Simulation summary

Calculations on Si on Hf's site next to a vacancy of O in monoclinic HfO2 [P21/c] (on the O site with 3 Hf neighbours at a mean 2.08 Å, net spin 0 μB at charge -2 and 1 μB at charge -3, in a metastable form at charge -2) with r2SCAN + one-dimensional multiphonon theory with HSE06 coupling (remark: it has rearranged away from the named sites; one charge is never the lowest (negative U); such values missed their lab check badly, and real capture can be far faster) yield a direct MPE electron capture cross section at 300 K (initial charge -2) of 6e-22 cm².
With HSE06 hybrid DFT, we obtain for the Sn_Si-S_O associate in α-quartz SiO₂ (charge -1, spin 1/2, about C1 symmetry, nucleus: O with 2 Si at 1.61 Å, 3.33 Å from the atom with the most spin) a ¹⁷O A_iso of -18.6 MHz, an electron–nuclear dipolar coupling constant T for ¹⁷O (A∥ = A_iso + 2T) of -1.72 MHz, a ¹⁷O quadrupolar coupling constant CQ of -5.45 MHz, an asymmetry parameter η of 0.22, a local spin population from Voronoi analysis of 0.034 electrons and a net s-electron spin within the atom's projector augmented-wave sphere of 0.002 electrons.